| crystal | space group | case | observed | theory | remark | result |
|---|---|---|---|---|---|---|
| tetragonal CsKCl₂F₂ | I4mm, No. 107 | Ba_{Cs}, sublattice concentration 1/5 | - | r2SCAN | - | net spin moment of the cell 1 μB; largest spin moment on one atom 0.456 μB |
| orthorhombic RuCo₂Rh₃Al₆ | Pmm2, No. 25 | - | - | HISS | - | calculated band gap 0.0 eV |
| hexagonal Hf₄ZnInN₂ | P6̄m2, No. 187 | - | - | r2SCAN | - | lattice constant a 3.231 Å; lattice constant c 14.26 Å |
| rhombohedral Al₅P₂As₂Sb | R3m, No. 160 | (112̄0) face, 4.0 Å thin film | - | HSE06 | - | calculated band gap 2.6 eV |
| Pd8Cu2In | C2/m | - | - | PBEsol | - | energy of formation -0.2 eV/atom |
| monoclinic Sr₂Bi₂O₂S₃ | C2/m, No. 12 | (0 1 0) face, 5.9 Å thin film | - | HSE06 | - | surface energy 0.9 J/m2 |
| hexagonal Mg₆La₂Ge₃ | P6̄2m, No. 189 | (101̄0) face, 14.2 Å thin film | - | HSE06 | - | density of states within about 0.2 eV of the Fermi level 0.295 states/eV per atom |
| rhombohedral Cu₂MoBr₆ | R3̄, No. 148 | 2D form, 1L | - | HSE06+D3(BJ) | doubtful: it includes the strain energy of another functional's geometry | energy of formation -0.6 eV/atom |
| tetragonal Ti₂MoCu | P4/mmm, No. 123 | (1 1 0) face, 4.5 Å thin film | - | HSE06 | doubtful: it includes the strain energy of another functional's geometry | surface energy 2.1 J/m2 |
| K2AgAuZrTe4 | C222 | - | - | SevenNet-l3i5 (machine-learned potential) | - | highest zone-centre vibration of the computed cell 211.9 cm⁻¹; energy of mixing from K2Ag2ZrTe4 and K2Au2ZrTe4 in the C222 structure -1.549 meV/atom |
| tetragonal BaSr₂AlO₄F | I4/mcm, No. 140 | Y_{Sr}, sublattice concentration 1/8 | - | mBJ | - | net spin moment of the cell 1 μB; largest spin moment on one atom 0.652 μB |
| tetragonal HfO₂ (hafnium(IV) oxide) | P4₂/nmc, No. 137 | - | HfO2 (phase not stated): band gap = 5.6 eV | HSE06 | - | calculated band gap 6.4 eV |